NbTi3O8 (C2/m), -2.4% uniaxial strain along [100] by revPBE (remark: doubtful: the run may have ended in a false, metastable or unconverged electronic or spin state) -> magnetic moment per atom 0.02 μB per atom